{"formula": "A15 Nb3Pt", "xc": "SCAN+rVV10", "electronic density of states near the Fermi level (within about 0.2 eV) [states/eV per atom]": 1.207}
{"formula": "Ga1 Hf1 Ru2", "sg": "P4/mmm", "xc": "DFT (PBEsol)", "electronic density of states near the Fermi level (within about 0.2 eV) [states/eV per atom]": 0.569, "mean magnitude of the group velocity on the Fermi surface [10⁵ m/s]": 4.395, "Hill-averaged shear modulus G_H [GPa]": 92.70, "Hill Young's modulus E_H [GPa]": 243.7, "elastic stiffness constant C11 [GPa]": 323.8, "elastic stiffness constant C12 [GPa]": 165.5}